First-principles data

Q: What does PBE give for a neutral arsenic vacancy (next to 2 Ga and 2 In) in InGa2As3 [Cm] (30-atom cell, from the pure elements)?
A: The defect formation energy is 2.37 eV.

Task: estimate the PET-OMat-S (machine-learned potential) result for a neutral boron interstitial defect in hcp Ag (under -0.75% of biaxial strain in the (0001) plane, 36-atom cell, from the pure elements).
Answer: defect formation energy 2.09 eV

Q: What does PET-OMat-S (machine-learned potential) give for a neutral aluminum vacancy (next to 1 P and 3 Sb) in Al2PSb [P3m1] (36-atom cell, from the pure elements)?
A: The defect formation energy is 2.03 eV.

Q: What does PBE give for a neutral silver interstitial in AgGaSbCl [R3m] (28-atom cell, from the pure elements)?
A: The defect formation energy is 1.14 eV.

Task: estimate the MACE-MPA-0 (machine-learned potential) result for a neutral arsenic vacancy in Ga2AsBi [P-4m2] (32-atom cell, from the pure elements).
Answer: defect formation energy 1.69 eV

Q: What does optB88-vdW give for a neutral Mg-on-Zn antisite (next to 1 S and 3 Se) in Mg2Zn2S3Se [P3m1] (32-atom cell, from the pure elements) (remark: doubtful: it includes the strain energy of another functional's geometry)?
A: The defect formation energy is -1.26 eV.

Q: What does PW91 give for a neutral phosphorus interstitial in Ga2AlP2Sb [Imm2] (under -2.25% of biaxial strain in the (001) plane ({001} on the underlying tetragonal axes), 30-atom cell, from the pure elements) (remark: doubtful: it includes the strain energy of another functional's geometry)?
A: The defect formation energy is 2.98 eV.

Task: estimate the r2SCAN result for a neutral aluminum vacancy (site 1 of 4) in GaAl2AsSb2 [P1] (24-atom cell, from the pure elements) (remark: doubtful: it includes the strain energy of another functional's geometry).
Answer: defect formation energy 2.76 eV